First-principles data

HSE06 on r2SCAN+rVV10 geometries predicts that an unsupported (112) nanosheet comprising 8 cationic layers of t-HfO$_2$ (P42/nmc) (Miller indices referred to a 3.6 × 3.6 × 5.2 Å cell, NH substituted for O, 1 per 36 Å² surface cell on each side) (remark: not checked against measurements) has a bulk energy of the parent phase with respect to monoclinic P21/c bulk of 154.7 meV per cation.
one-shot HSE06 on r2SCAN+rVV10 orbitals and geometries gives an unsupported (100) nanosheet comprising 8 cationic layers of t-ZrO$_2$ (P42/nmc) (orientation given for a 3.6 × 3.6 × 5.2 Å bulk cell, each surface carrying 1 adsorbed NH$_3$ per 37 Å²) (remark: not checked against measurements) a bulk energy of the parent phase with respect to monoclinic P21/c bulk of 96.6 meV per cation.
LDA on r2SCAN+rVV10 geometries gives an unsupported (110) nanosheet comprising 6 cationic layers of t-Hf$_{0.5}$Zr$_{0.5}$O$_2$ (P42/nmc) (indexed on a 3.6 × 3.6 × 5.2 Å cell, Hf and Zr in alternate planes, with 1 × (3 O replaced by 2 N) on each face per 26 Å² cell) (remark: not checked against measurements) a bulk energy of the parent phase with respect to monoclinic P21/c bulk of 84.7 meV per cation.